Computed values

HSEsol predicts that AlN (aluminum nitride) (remark: the highest of several in any direction) has a long-wavelength LO phonon frequency ωLO of 940 1/cm. In experiments on AlN (P63mc), the zone-centre LO phonon is 910 cm⁻¹ (wurtzite, polar optical phonon).
vdW-DF2 gives tolbachite (CuCl2) in C2/m a formation energy from the elements of -0.77 eV per atom. In experiments on CuCl2 (C2/m), the formation enthalpy is -220.1 kJ/mol, or -0.7604 eV/atom (298 K).
revPBE predicts that gamma-Ni31Si12 has a bulk modulus K of 189 GPa.
BLYP gives RbCoF3 (rubidium cobalt fluoride) in No. 221 a unit-cell edge length a of 4.220 angstrom. Experimentally, it has a = 4.141 Å (cubic perovskite, 298 K).